At the PBEsol level, Fe$_4$TeSeO$_{12}$ in Cmmm shows a cell parameter a of 6.213 Å, a lattice constant b of 6.217 Å, a lattice constant c of 8.865 Å, a density ρ of 6.033 g cm⁻³ and a mean nearest-neighbour distance of 1.875 Å.
According to PBE, SrPbTi$_2$O$_6$ (strontium lead titanium oxide) in Pmm2 (uniaxial strain ε = +1.2% along [010]) has a cell parameter a of 3.818 Å, a lattice constant b of 7.771 Å, a lattice constant c of 4.649 Å, a density ρ of 5.858 g cm⁻³, a mean nearest-neighbour distance of 2.000 Å and a d$_{min}$(Ti–first shell) of 1.759 Å.
According to r2SCAN, SnSi$_5$ (tin silicide) in P2$_1$/m ((001) biaxial strain, ε = +2%) has a cell parameter a of 5.737 Å, a lattice constant b of 4.050 Å, a lattice constant c of 11.84 Å, a density ρ of 3.129 g cm⁻³, a mean nearest-neighbour distance of 2.399 Å and a d$_{min}$(Si–first shell) of 2.350 Å.
According to PBEsol, pyrite cobalt disulphide (at 1.5 gigapascals) has a cell parameter a of 5.377 Å, a density ρ of 5.257 g cm⁻³, a mean nearest-neighbour distance of 2.207 Å, a d$_{min}$(Co–first shell) of 2.242 Å, a longest Co–X distance (X = first-shell neighbor) of 2.242 Å and a volume change of -1.115 %. In the lab, CoS2 (Pa-3) at ambient pressure shows a = 5.535 Å and a density of 4.8213 g/cm³ (300 K).